Simulation summary

CrB2 (R-3m), on the lattice of MoB2; rSCAN; density of states within about 0.2 eV of the Fermi level 0.503 states/eV per atom
rhombohedral Lu2InSe (R-3m, No. 166); DFT (LDA); density of states within about 0.2 eV of the Fermi level 0.459 states/eV per atom; mean Fermi velocity 5.096 10⁵ m/s
Mn2FeCo (Pmm2), at 4 GPa; DFT (PBEsol); density of states within about 0.2 eV of the Fermi level 1.090 states/eV per atom; mean Fermi velocity 2.862 10⁵ m/s
Sr2Co2GaGe (P4mm), on the lattice of Sr2Ir2GaGe; hybrid DFT (HSE06) (remark: doubtful: the cells may be in different spin or electronic states, so their differences needn't come from the stated change); density of states within about 0.2 eV of the Fermi level 0.500 states/eV per atom
cubic ZrCr2Mn (F-43m, No. 216), constrained to the TiCr2Mn lattice; AM05; density of states within about 0.2 eV of the Fermi level 0.617 states/eV per atom; mean Fermi velocity 4.289 10⁵ m/s; largest spin moment on one atom 0.000 μB
tetragonal Zn5Cu4 (I4/mmm, No. 139), at 16 gigapascals; hybrid DFT (HSE06); density of states within about 0.2 eV of the Fermi level 0.168 states/eV per atom
WMo5 (P-3m1); DFT (LDA); density of states within about 0.2 eV of the Fermi level 0.612 states/eV per atom
tetragonal LaRhGa5 (P4/mmm, No. 123); DFT (PBEsol); density of states within about 0.2 eV of the Fermi level 0.317 states/eV per atom; shear modulus (Hill average) 52.22 GPa; Young's modulus (Hill average) 131.2 GPa; elastic constant C11 164.7 GPa; elastic constant C12 42.22 GPa; elastic constant C13 58.03 GPa
orthorhombic YRhAuCu (Pmmm, No. 47); hybrid DFT (HSE06); density of states within about 0.2 eV of the Fermi level 0.092 states/eV per atom
tetragonal Rh2ZnB2 (I4/mmm, No. 139); DFT (LDA); density of states within about 0.2 eV of the Fermi level 0.238 states/eV per atom
cubic Nb2FeMn (Fm-3m, No. 225); hybrid DFT (HSE06); density of states within about 0.2 eV of the Fermi level 0.611 states/eV per atom; spin polarisation near the Fermi level -12.81 %; largest spin moment on one atom 3.699 μB
TaW2Nb (Pm); DFT (PBEsol); density of states within about 0.2 eV of the Fermi level 0.689 states/eV per atom; mean Fermi velocity 5.973 10⁵ m/s; shear modulus (Hill average) 87.17 GPa; Young's modulus (Hill average) 234.9 GPa; Drude plasma energy (mean over directions) 7.618 eV; resistivity times mean free path, ρλ (mean over directions) 6.973 10⁻¹⁶ Ω m²
TaF2Cl2 (P2/c), at 4.5 GPa; DFT (r2SCAN); density of states within about 0.2 eV of the Fermi level 0.350 states/eV per atom
La3Ga2 (I4/mmm), on the lattice of La3Cd2; AM05; density of states within about 0.2 eV of the Fermi level 1.304 states/eV per atom
SrMgAl3 (I-4m2); DFT (r2SCAN); density of states within about 0.2 eV of the Fermi level 0.254 states/eV per atom; Drude plasma energy (mean over directions) 4.195 eV; Drude plasma energy (in the basal plane) 4.736 eV; Drude plasma energy (along c) 2.817 eV; resistivity times mean free path, ρλ (mean over directions) 22.49 10⁻¹⁶ Ω m²; resistivity times mean free path, ρλ (in the basal plane) 18.03 10⁻¹⁶ Ω m²
tetragonal Ta3MoW4 (P4/mmm, No. 123); DFT (r2SCAN); density of states within about 0.2 eV of the Fermi level 0.494 states/eV per atom
Ba2Mg3Ge (R-3m); hybrid DFT (HSE06); density of states within about 0.2 eV of the Fermi level 0.536 states/eV per atom; shear modulus (Hill average) 17.38 GPa; Young's modulus (Hill average) 43.38 GPa; elastic constant C11 53.81 GPa; elastic constant C12 20.79 GPa; elastic constant C13 15.53 GPa
XA-type Fe2CoSi; SCAN+rVV10; density of states within about 0.2 eV of the Fermi level 0.344 states/eV per atom; mean Fermi velocity 4.606 10⁵ m/s; spin polarisation near the Fermi level 55.11 %; largest spin moment on one atom 2.769 μB
tetragonal nickel disilicide (NiSi2) (P4/mmm, No. 123); OFR2; density of states within about 0.2 eV of the Fermi level 0.362 states/eV per atom; mean Fermi velocity 6.428 10⁵ m/s
triclinic LiS8 (P-1, No. 2), at 6 gigapascals; HSE06+D3(BJ); density of states within about 0.2 eV of the Fermi level 0.173 states/eV per atom
tetragonal TaMoGa (I4mm, No. 107); DFT (LDA); density of states within about 0.2 eV of the Fermi level 0.380 states/eV per atom; mean Fermi velocity 3.794 10⁵ m/s
trigonal Zr2PdPt3Al2 (P3m1, No. 156); HISS; density of states within about 0.2 eV of the Fermi level 0.392 states/eV per atom
hexagonal scandium monoselenide (ScSe) (P63mc, No. 186); MS-PBEl; density of states within about 0.2 eV of the Fermi level 1.648 states/eV per atom; mean Fermi velocity 1.273 10⁵ m/s; energy relative to the P63/mmc structure 431.7 meV/atom
tetragonal Zr2PdNi3In2 (P-4m2, No. 115); DFT (LDA); density of states within about 0.2 eV of the Fermi level 0.753 states/eV per atom
MgGa3 (I4/mmm); DFT (r2SCAN); density of states within about 0.2 eV of the Fermi level 0.332 states/eV per atom; mean Fermi velocity 13.32 10⁵ m/s; Drude plasma energy (mean over directions) 9.717 eV; Drude plasma energy (in the basal plane) 9.691 eV; Drude plasma energy (along c) 9.770 eV; resistivity times mean free path, ρλ (mean over directions) 7.524 10⁻¹⁶ Ω m²
Sc3NbN4 (Cmmm); WC; density of states within about 0.2 eV of the Fermi level 0.247 states/eV per atom
hexagonal YPtP (P-6m2, No. 187); DFT (PBEsol); density of states within about 0.2 eV of the Fermi level 0.387 states/eV per atom; mean Fermi velocity 5.352 10⁵ m/s
cubic CrAl (Pm-3m, No. 221); DFT (LDA) (remark: not the ground state); density of states within about 0.2 eV of the Fermi level 0.759 states/eV per atom; mean Fermi velocity 3.135 10⁵ m/s; spin polarisation near the Fermi level -4.05 %; largest spin moment on one atom 2.399 μB
cubic Ti2MoNi (Fm-3m, No. 225); hybrid DFT (HSE06); density of states within about 0.2 eV of the Fermi level 0.332 states/eV per atom; mean Fermi velocity 4.349 10⁵ m/s
trigonal Ta2Si3C5 (P3m1, No. 156); DFT (PBEsol); density of states within about 0.2 eV of the Fermi level 0.306 states/eV per atom
orthorhombic W3Mn (Cmmm, No. 65); r²SCAN+SOC; density of states within about 0.2 eV of the Fermi level 0.630 states/eV per atom; largest spin moment on one atom 2.920 μB; largest orbital moment on one atom, in size 0.064 μB
tetragonal Y3PdMg2 (P4/mmm, No. 123); hybrid DFT (HSE06); density of states within about 0.2 eV of the Fermi level 0.586 states/eV per atom